- cubic Sc15ZnN16 [Im-3m], element: Sc: r²SCAN average Sc 2p3/2 screening shift 1.46 eV